We ran r²SCAN on NaSr4GdAg6(AsO4)6 [No. 2] and found that its rigidity modulus is 26 GPa and its Young's modulus is 71 GPa.
When NbMo3Co4Si4 [No. 8] is calculated with r²SCAN, the rigidity modulus is 164 GPa and the Young's modulus is 408 GPa.
We ran r²SCAN on CsGaOF2 [No. 57] and found that its rigidity modulus is 10 GPa and its Young's modulus is 26 GPa.
When Y2(CN2)3 [No. 12] is calculated with r²SCAN, the rigidity modulus is 46 GPa and the Young's modulus is 122 GPa.
We ran PBEsol on Ti4Ag2Au3C3 [No. 194] and found that its rigidity modulus is 73 GPa and its Young's modulus is 191 GPa.
We ran r²SCAN on Zr3WOs3 [R-3] and found that its rigidity modulus is 110 GPa and its Young's modulus is 284 GPa.
We ran r2SCAN+rVV10 on Nb3SeS3 [No. 11] and found that its rigidity modulus is 53 GPa and its Young's modulus is 135 GPa.
When Zr3Sb [No. 82] is calculated with r²SCAN, the rigidity modulus is 52 GPa and the Young's modulus is 135 GPa.
When Co4(H2PO3)(H3PO2)(H2PO2)2Cl5·3H2O [No. 1] is calculated with r2SCAN+U+rVV10, the rigidity modulus is 14 GPa and the Young's modulus is 36 GPa.
When PbBiMn2AlO8 [No. 12] is calculated with r2SCAN+U+rVV10, the rigidity modulus is 48 GPa and the Young's modulus is 123 GPa.
We ran r²SCAN on La4O5Te [No. 119] and found that its rigidity modulus is 39 GPa and its Young's modulus is 101 GPa.
When Zr4Pb3C2 [No. 156] is calculated with r²SCAN, the rigidity modulus is 61 GPa and the Young's modulus is 153 GPa.
When BaLa2W6Si6C3 [No. 123] is calculated with r²SCAN, the rigidity modulus is 116 GPa and the Young's modulus is 278 GPa.
We ran r2SCAN+U on CaFe2(PO4)2(OH) [No. 55] and found that its rigidity modulus is 51 GPa and its Young's modulus is 133 GPa.
We ran r²SCAN on KSc35As28Te14 [P-3] and found that its rigidity modulus is 16 GPa and its Young's modulus is 38 GPa.
We ran r²SCAN on Y2Ti2Si2O11 [No. 14] and found that its rigidity modulus is 49 GPa and its Young's modulus is 129 GPa.